First-principles data

(010)-oriented InGa$_{3}$PAs$_{3}$ surface [P1, no. 1], 6.0 Å thick film
functional: HSEsol
ionisation energy: 5.52 eV

(11-20)-oriented BaCuSb surface [P6$_{3}$/mmc, no. 194], 6.8 Å thick film
functional: HSE
ionisation energy: 3.77 eV